crystal & space group & functional & result \\
\hline
NaLuAs$_{2}$O$_{7}$ & C2 & r²SCAN & unsigned quadrupole coupling constant (QCC) of Lu 428 MHz; maximum lutetium nuclear quadrupole resonance (NQR) frequency 90.9 MHz; electric field gradient V$_{zz}$ at As 13.1 ×10²¹ V/m²; As quadrupolar asymmetry parameter η$_{Q}$ 0.11; unsigned quadrupole coupling constant (QCC) of As 98.2 MHz; maximum arsenic nuclear quadrupole resonance (NQR) frequency 49.2 MHz \\
Hf$_{3}$Cu$_{2}$Zn$_{3}$ & P$\bar{6}$2m & r²SCAN & ε$_{2}$^inter(0.5 eV) 56; ε$_{2}$^inter(0.75 eV) 32; ε$_{2}$^inter(1 eV) 20; ε$_{2}$^inter(1.25 eV) 25; ε$_{2}$^inter(1.5 eV) 28; ε$_{2}$^inter(2 eV) 23 \\
LaPtAl2 & Cmcm & r²SCAN & electric field gradient V$_{zz}$ at La 17.2 ×10²¹ V/m²; La quadrupolar asymmetry parameter η$_{Q}$ 0.97; unsigned quadrupole coupling constant (QCC) of La 85.7 MHz; maximum lanthanum nuclear quadrupole resonance (NQR) frequency 16.5 MHz; electric field gradient V$_{zz}$ at Al 2.52 ×10²¹ V/m²; Al quadrupolar asymmetry parameter η$_{Q}$ 0.16 \\
Y$_{4}$AuGaO & Cmcm & r²SCAN & solar absorptance of an opaque sample 47 %; luminous transmittance of a 10 nm thick film 27 %; width of the energy range where the principal components of Re ε differ in sign 0.00 eV; mean interband ε″ (800–2500 nm) 27 \\
C$_{5}$H$_{12}$Br$_{3}$Cu$_{2}$N & P$\bar{1}$ & r2SCAN+rVV10 & splitting of the top two valence bands 0.00 eV \\
FrNb(PO$_{4}$)$_{2}$ & C2/m & r²SCAN & average Bader volume per Fr atom 42.0 Å3; average Bader volume per Nb atom 8.8 Å3; average Bader volume per P atom 2.9 Å3; average Bader volume per O atom 17.0 Å3 \\
LiCaSbCl$_{6}$ & P$\bar{3}$1c & r2SCAN+rVV10 & Sb 5s PDOS per atom integrated over occupied states 2.0; occupied Sb 5s band centre relative to the VBM -7.10 eV; Sb 5p PDOS per atom integrated over occupied states 1.9; Cl 3p PDOS per atom integrated over occupied states 5.6; occupied Cl 3p band centre relative to the VBM -2.27 eV \\
Ta$_{2}$Cr$_{3}$Co & R$\bar{3}$m & r²SCAN & calculated band gap in the presence of spin-orbit coupling 0.00 eV \\
CsRb2CdBr5 & I4/mcm & r2SCAN+rVV10 & Br 4p PDOS per atom integrated over occupied states 5.7; occupied Br 4p band centre relative to the VBM -1.40 eV \\
C$_{9}$H$_{19}$O$_{4}$PSi & P2$_{1}$ & r2SCAN+rVV10 shifted to the HSE06 gap & absorption threshold for vertical transitions at α = 1 μm⁻¹ 6.22 eV; calculated blueshift of the absorption onset from the bandgap 0.08 eV; absorption threshold for vertical transitions at α = 10 μm⁻¹ 6.57 eV; direct absorption coefficient at 589 nm 0.00 per μm; ideal solar cell efficiency for a 0.5 μm thick absorber with direct absorption only 0.0 % \\
Nd$_{3}$Ni$_{13}$B$_{2}$ & P6/mmm & r²SCAN & total magnetic moment μ$_{tot}$ excluding 4f electrons 0.00 μB per formula unit \\
CeU$_{3}$Np$_{2}$S$_{6}$ & C2/m & r²SCAN & site-resolved magnetic moment (Ce) 0.95 Bohr magnetons; site-resolved magnetic moment (Np) 3.68 Bohr magnetons \\
Sc$_{4}$Bi$_{3}$ & I$\bar{4}$3d & r2SCAN+rVV10 & unsigned quadrupole coupling constant (QCC) of Bi 72.9 MHz; maximum bismuth nuclear quadrupole resonance (NQR) frequency 12.1 MHz \\
Ca2CuGa & P21/m & r²SCAN & ε$_{2}$^inter(3 eV) 4.9; ε$_{2}$^inter(5 eV) 4.0 \\
Y$_{2}$HfRh$_{5}$Ga$_{2}$ & P4/mbm & r²SCAN & density of states at the Fermi level 0.34 per eV per atom \\
Ba3Zn2Bi4 & C2/m & r2SCAN+rVV10 & DOS at E$_{F}$ with SOC 0.36 per eV per atom \\